{"formula": "wurtzite GaN", "sg": "P63mc", "case": "B on Ga's site next to Be on Ga's site, charge 0, Cs symmetry, local vibrational mode: the highest of 11, shared by the defect's Be and B", "xc": "r²SCAN", "KE(defect Be)/KE(mode)": 0.31, "KE(defect B)/KE(mode)": 0.23, "squared amplitude of the normalised mass-weighted eigenvector on one N atom at a distance of 1.69 Å from the defect Be": 0.14, "squared amplitude of the normalised mass-weighted eigenvector on one N atom at a distance of 1.60 Å from the defect B": 0.06, "squared amplitude of the normalised mass-weighted eigenvector on one N atom at a distance of 1.70 Å from the defect Be": 0.04, "squared amplitude of the normalised mass-weighted eigenvector on one N atom at a distance of 1.67 Å from the defect B": 0.03}